AlI3 adsorbed on Al/Cu-terminated θ-CuAl2(101) by rev-vdW-DF2 => change in zero-point energy upon adsorption 0.01 eV, net charge of the adsorbed species by Bader analysis -0.26 e, work function shift on adsorption at 1 adsorbate per 1.41 nm² 0.27 eV, highest harmonic wavenumber of the adsorbate 345 1/cm